- amorphous InGaO_x (In/Ga = 3/1), In atom (bonded to 6 O; 3.70 Å from the defect) at an O vacancy holding one H (charge +1; as H on metal; the missing O was bonded to 3 In and 1 Ga; nearest metals In at 2.1 Å, Ga at 2.2 Å, In at 2.2 Å, In at 2.5 Å and In at 3.4 Å): r2SCAN (remark: such values missed their lab check, which had only other elements; a learned potential made the glass) quadrupole coupling C_Q of ¹¹⁵In 165 MHz, field-gradient asymmetry η 0.60
- amorphous InGaO_x (In/Ga = 1/5), In atom (bonded to 5 O; 3.54 Å from the defect) at interstitial H (charge -1; as a hydroxyl; nearest metals Ga at 2.3 Å, Ga at 2.7 Å, Ga at 2.7 Å, Ga at 2.7 Å and In at 2.8 Å): r2SCAN (remark: such values missed their lab check, which had only other elements; a learned potential made the glass; metals trap two of the electrons, and in HSE06 such forms are almost never as stable as charge +1; includes a lasting rearrangement of the glass) quadrupole coupling C_Q of ¹¹⁵In -203 MHz, field-gradient asymmetry η 0.60
- amorphous In-Zn oxide (In:Zn = 1:2), In atom (bonded to 5 O at 2.08 to 2.25 Å), defect-free, quenched sample 6: r2SCAN (remark: such values missed their lab check, which had only other elements; a learned potential made the glass) quadrupole coupling C_Q of ¹¹⁵In 223 MHz, field-gradient asymmetry η 0.77
- amorphous In-Ga-Zn oxide (In:Ga:Zn = 3:1:1), In atom (bonded to 5 O at 2.07 to 2.57 Å), defect-free, quenched sample 7: HSE06 on r2SCAN geometries (remark: such values missed their lab check, which had only other elements; a learned potential made the glass) quadrupole coupling C_Q of ¹¹⁵In 230 MHz
- amorphous mixed oxide of indium, gallium and zinc in the atomic proportions 1:3:2, In atom (bonded to 6 O at 2.05 to 2.45 Å), defect-free, quenched sample 8: r2SCAN (remark: such values missed their lab check, which had only other elements; a learned potential made the glass) quadrupole coupling C_Q of ¹¹⁵In 254 MHz, field-gradient asymmetry η 0.82
- amorphous InGaO_x (In/Ga = 2/1), In atom (bonded to 5 O and 1 H; to 6 O without the defect; 2.07 Å from the defect) at interstitial H (charge -1; as H on metal; nearest metals Ga at 1.6 Å, In at 2.1 Å, In at 2.6 Å, In at 3.2 Å and In at 3.5 Å): r2SCAN (remark: such values missed their lab check, which had only other elements; a learned potential made the glass; usually not the lowest form at this charge; the sign means little, as η is near 1) quadrupole coupling C_Q of ¹¹⁵In 245 MHz, field-gradient asymmetry η 0.98
- glassy In₂O₃, In atom (bonded to 5 O and 1 H; to 6 O without the defect; 2.04 Å from the defect) at an O vacancy holding two H (charge +2; as one H on metal and a hydroxyl; the missing O was bonded to 3 In; nearest metals In at 2.2 Å, In at 2.3 Å, In at 2.4 Å, In at 3.2 Å and In at 3.2 Å): r2SCAN (remark: such values missed their lab check, which had only other elements; a learned potential made the glass; the sign means little, as η is near 1) quadrupole coupling C_Q of ¹¹⁵In 131 MHz, field-gradient asymmetry η 0.90
- amorphous InZnO_x (In/Zn = 5/1), In atom (bonded to 6 O at 2.04 to 2.27 Å), defect-free, quenched sample 4: r2SCAN (remark: such values missed their lab check, which had only other elements; a learned potential made the glass; the sign means little, as η is near 1) quadrupole coupling C_Q of ¹¹⁵In -192 MHz, field-gradient asymmetry η 0.98
- amorphous mixed oxide of indium, gallium and zinc in the atomic proportions 2:1:3, In atom (bonded to 5 O and 1 H; to 6 O without the defect; 1.99 Å from the defect) at an O vacancy holding two H (charge +2; as one H on metal and a hydroxyl; the missing O was bonded to 2 In and 2 Zn; nearest metals In at 2.1 Å, In at 2.2 Å, Zn at 2.6 Å, Zn at 3.1 Å and Zn at 3.2 Å): LAK on r2SCAN geometries (remark: such values missed their lab check, which had only other elements; a learned potential made the glass) quadrupole coupling C_Q of ¹¹⁵In -163 MHz
- amorphous InGaO_x (In/Ga = 1/2), In atom (bonded to 6 O at 2.02 to 2.50 Å), defect-free, quenched sample 7: HSE06 on r2SCAN geometries (remark: such values missed their lab check, which had only other elements; a learned potential made the glass) quadrupole coupling C_Q of ¹¹⁵In 301 MHz
- amorphous mixed oxide of indium, gallium and zinc in the atomic proportions 5:1:6, In atom (bonded to 5 O; 3.37 Å from the defect) at interstitial H (charge -1; as H on metal; nearest metals Zn at 1.7 Å, Zn at 1.8 Å, Zn at 2.9 Å, Zn at 2.9 Å and In at 3.1 Å): HSE06 on r2SCAN geometries (remark: such values missed their lab check, which had only other elements; a learned potential made the glass; usually not the lowest form at this charge; the sign means little, as η is near 1) quadrupole coupling C_Q of ¹¹⁵In 202 MHz
- amorphous InZnO_x (In/Zn = 1/1), In atom (bonded to 5 O; 3.88 Å from the defect) at an O vacancy (charge +2; the missing O was bonded to 2 In and 2 Zn; nearest metals In at 2.4 Å, In at 2.7 Å, Zn at 2.7 Å, Zn at 2.7 Å and Zn at 2.7 Å): HSE06 on r2SCAN geometries (remark: such values missed their lab check, which had only other elements; a learned potential made the glass) quadrupole coupling C_Q of ¹¹⁵In 309 MHz
- amorphous mixed oxide of indium, gallium and zinc in the atomic proportions 2:1:2, In atom (bonded to 6 O; 3.86 Å from the defect) at interstitial H (charge -1; as a hydroxyl; nearest metals Zn at 2.6 Å, Zn at 2.7 Å, In at 2.7 Å, Ga at 3.0 Å and Zn at 3.2 Å): LAK on r2SCAN geometries (remark: such values missed their lab check, which had only other elements; a learned potential made the glass; it may ionize in a larger cell; metals trap two of the electrons, and in HSE06 such forms are almost never as stable as charge +1; includes a lasting rearrangement of the glass) quadrupole coupling C_Q of ¹¹⁵In 118 MHz
- a-InGaZnO₄ (low density, 5.24 g/cc), In atom (bonded to 5 O; to 4 O without the defect; 3.94 Å from the defect) at an O vacancy with one H 3.7 Å away (charge -1; as H on metal; the missing O was bonded to 1 In and 2 Zn; the metals nearest to the vacant site are In at 1.7 Å, Zn at 1.8 Å, Zn at 1.9 Å, Zn at 2.5 Å and Zn at 3.2 Å): r2SCAN (remark: such values missed their lab check, which had only other elements; a learned potential made the glass; metals trap two of the electrons, and in HSE06 such forms are almost never as stable as charge +1; the sign means little, as η is near 1) quadrupole coupling C_Q of ¹¹⁵In -191 MHz, field-gradient asymmetry η 0.91
- amorphous InZnO_x (In/Zn = 2/1), In atom (with a share of the trapped electrons; neighbours O at 2.11, 2.14, 2.17 and 2.19 Å; nearest metal In at 2.92 Å; 4.39 Å from the defect) at interstitial H (charge -1; as a hydroxyl; nearest metals Zn at 2.5 Å, Zn at 2.6 Å, Zn at 2.6 Å, In at 2.7 Å and In at 2.8 Å): LAK on r2SCAN geometries (remark: such values missed their lab check, which had only other elements; a learned potential made the glass; it may ionize in a larger cell; metals trap two of the electrons, and in HSE06 such forms are almost never as stable as charge +1) quadrupole coupling C_Q of ¹¹⁵In 143 MHz, field-gradient asymmetry η 0.38
- amorphous In-Ga-Zn oxide (In:Ga:Zn = 10:1:1), In atom (bonded to 6 O at 2.09 to 2.35 Å), defect-free, quenched sample 7: HSE06 on r2SCAN geometries (remark: such values missed their lab check, which had only other elements; a learned potential made the glass) quadrupole coupling C_Q of ¹¹⁵In 245 MHz
- amorphous InZnO_x (In/Zn = 1/3), In atom (bonded to 6 O; to 5 O without the defect; 3.05 Å from the defect) at an O vacancy with one H 3.4 Å away (charge -1; as H on metal; the missing O was bonded to 3 In and 1 Zn; the metals nearest to the vacant site are In at 1.7 Å, Zn at 2.0 Å, Zn at 2.2 Å, Zn at 2.7 Å and Zn at 3.0 Å): r2SCAN (remark: such values missed their lab check, which had only other elements; a learned potential made the glass; it may ionize in a larger cell; metals trap two of the electrons, and in HSE06 such forms are almost never as stable as charge +1) quadrupole coupling C_Q of ¹¹⁵In 271 MHz, field-gradient asymmetry η 0.55
- amorphous In-Ga-Zn oxide (In:Ga:Zn = 2:1:1), In atom (bonded to 6 O at 2.14 to 2.28 Å), defect-free, quenched sample 8: HSE06 on r2SCAN geometries (remark: such values missed their lab check, which had only other elements; a learned potential made the glass) quadrupole coupling C_Q of ¹¹⁵In -147 MHz
- amorphous mixed oxide of indium, gallium and zinc in the atomic proportions 1:4:1, In atom (bonded to 5 O; 3.62 Å from the defect) at an O vacancy holding one H (charge +1; as H on metal; the missing O was bonded to 1 In, 1 Ga and 1 Zn; nearest metals Ga at 1.9 Å, In at 2.1 Å, Zn at 2.2 Å, Ga at 3.5 Å and Zn at 3.6 Å): HSE06 on r2SCAN geometries (remark: such values missed their lab check, which had only other elements; a learned potential made the glass) quadrupole coupling C_Q of ¹¹⁵In 177 MHz
- amorphous mixed oxide of indium, gallium and zinc in the atomic proportions 3:2:1, In atom (with a share of the trapped electrons; neighbours O at 2.12, 2.18, 2.20 and 2.32 Å; nearest metal Ga at 2.68 Å; 2.12 Å from the defect) at an O vacancy (charge 0; the missing O was bonded to 2 In, 1 Ga and 1 Zn; nearest metals Ga at 1.5 Å, In at 2.1 Å, In at 2.6 Å, Zn at 2.9 Å and Zn at 3.0 Å): LAK on r2SCAN geometries (remark: such values missed their lab check, which had only other elements; a learned potential made the glass) quadrupole coupling C_Q of ¹¹⁵In -229 MHz, field-gradient asymmetry η 0.68
- amorphous mixed oxide of indium, gallium and zinc in the atomic proportions 3:1:2, In atom (bonded to 6 O; 3.81 Å from the defect) at an O vacancy (charge +2; the missing O was bonded to 2 In, 1 Ga and 1 Zn; nearest metals In at 1.9 Å, Ga at 2.0 Å, In at 2.6 Å, In at 2.9 Å and Zn at 3.2 Å): HSE06 on r2SCAN geometries (remark: such values missed their lab check, which had only other elements; a learned potential made the glass; includes a lasting rearrangement of the glass; the sign means little, as η is near 1) quadrupole coupling C_Q of ¹¹⁵In 241 MHz
- amorphous mixed oxide of indium, gallium and zinc in the atomic proportions 2:3:1, In atom (bonded to 5 O; 2.68 Å from the defect) at interstitial H (charge -1; as a hydroxyl; nearest metals Zn at 2.4 Å, Ga at 2.6 Å, In at 2.7 Å, In at 2.8 Å and Ga at 3.0 Å): r2SCAN (remark: such values missed their lab check, which had only other elements; a learned potential made the glass; it may ionize in a larger cell; metals trap two of the electrons, and in HSE06 such forms are almost never as stable as charge +1) quadrupole coupling C_Q of ¹¹⁵In -186 MHz, field-gradient asymmetry η 0.40
- amorphous mixed oxide of indium, gallium and zinc in the atomic proportions 4:1:1, In atom (bonded to 6 O; 3.71 Å from the defect) at an O vacancy holding one H (charge -1; as H on metal; the missing O was bonded to 2 In, 1 Ga and 1 Zn; nearest metals Zn at 2.0 Å, In at 2.2 Å, In at 2.3 Å, Ga at 2.5 Å and Ga at 3.3 Å): HSE06 on r2SCAN geometries (remark: such values missed their lab check, which had only other elements; a learned potential made the glass; it may ionize in a larger cell; metals trap two of the electrons, and in HSE06 such forms are almost never as stable as charge +1) quadrupole coupling C_Q of ¹¹⁵In 173 MHz
- amorphous In-Ga oxide (In:Ga = 1:1), In atom (bonded to 6 O at 2.09 to 2.35 Å), defect-free, quenched sample 7: r2SCAN (remark: such values missed their lab check, which had only other elements; a learned potential made the glass) quadrupole coupling C_Q of ¹¹⁵In -198 MHz, field-gradient asymmetry η 0.19